PBEsol predicts that SrNiPdGaSi in P4/nmm, no. 129 (1 + 1 superlattice) has a formation energy from the elements of -0.66 eV atom⁻¹.

PBEsol predicts that TaNbCo6 intermetallic in P4/mmm, no. 123 (2 + 2 superlattice) has a formation energy from the elements of -0.24 eV atom⁻¹.

PET-MAD-S 1.6+D3(BJ) (machine-learned potential) gives SrY2Se2S2 in P2, no. 3 (2 + 2 superlattice) an isotropic shear modulus μ (Hill approximation) of 32.17 GPa, an E_Hill of 78.25 GPa, a polycrystalline Poisson's ratio ν (Hill average) of 0.216, a polycrystalline longitudinal elastic wave velocity v_l of 4.655 km/s, a v_t (polycrystal) of 2.801 km/s and a θ_D from elastic constants of 303.0 K.

LDA+U gives Sr2MnZnO2Se2 in P3m1, no. 156 a total magnetic moment per atom of 0.62 Bohr magnetons per atom.

MACE-MPA-0 (machine-learned potential) predicts that Sc2BiSb in P3m1 (4 + 4 superlattice) has a volume per atom of 26.7 Å³ per atom.

PET-MAD-S 1.6 (machine-learned potential) predicts that Ca2MgBeSb2H2 in P3m1, no. 156 (1 + 1 superlattice) has a formation energy from the elements of -0.64 eV atom⁻¹.

MS-B86bl predicts that PtAlIn intermetallic in P4/mmm, no. 123 (2 + 2 superlattice) has a density of states N(E) averaged over approximately E_F ± 0.4 eV of 0.374 states/eV per atom.

vdW-DF-cx predicts that BaAu3Ga in I4mm (remark: doubtful: it includes the strain energy of another functional's geometry) has a formation energy from the elements of -0.55 eV atom⁻¹.